Calculated properties

| Crystal | Symmetry | Case | Theory | Net spin moment of the cell [μB] | Largest spin moment on one atom [μB] |
|---|---|---|---|---|---|
| ilmenite-type TiZnO3 | R-3, #148 | Bi_Zn center, 1 out of 8 | LDA+U | 1 | 0.259 |